Simulation summary

Within PET-OMat-S (machine-learned potential), a neutral V$_\text{Na}$ center (site 2 of 2) in Au1 Ge1 Na1 in Imm2 (24-atom cell, from the pure elements) is found to have a formation energy of 1.38 eV. A neutral He interstitial in Rb2ReCl6 in Fm-3m (36-atom cell, from the pure elements) was studied in r2SCAN (remark: not the ground state), where its formation energy equals 0.24 eV.